crystal	case	functional	H-N distance at the transition state (a bond that the reaction forms) [Å]	O-B distance at the transition state (a bond that the reaction forms) [Å]	H-O distance at the transition state (a bond that the reaction breaks) [Å]	lower bound on the transition state's imaginary frequency [cm-1]
monolayer h-BN	reaction H2O → OH* + H* (dissociative adsorption), 1.35 nm² cell	r2SCAN+rVV10	1.21	1.62	1.34	1066